Simulation summary

According to SCAN, CSi7 in P3m1 (at 3 GPa) has a computed E_g of 0.00 eV.